{"formula": "antiperovskite Sr₃NBi", "case": "germanium incorporated on the nitrogen sublattice, substituted fraction x = 1/7", "xc": "r2SCAN+D3(BJ)-ATM", "substitution energy [eV]": 3.3}
{"formula": "hR24-WB₃", "case": "carbon incorporated on the boron sublattice, substituted fraction x = 1/24", "xc": "DFT (LDA)", "remark": "doubtful: it includes the strain energy of another functional's geometry", "substitution energy [eV]": 1.4}
{"formula": "AlSnS₂", "sg": "I4/mcm, No. 140", "xc": "DFT (LDA)", "formation energy [eV/atom]": -0.8}
{"formula": "K₂SrThS₄", "sg": "P2/m, No. 10", "case": "neutral vacant potassium site (site 2 of 2), 48-atom supercell, referenced to the pure elements", "xc": "DFT (PBEsol)", "ΔEf [eV]": 3.9}